First-principles data

We ran DFT-HSE06 on RbCu9HgMnSb4S13 (space group C2) (remark: the magnetic order is undecided) and found that its net spin moment is 0.17 μB per atom.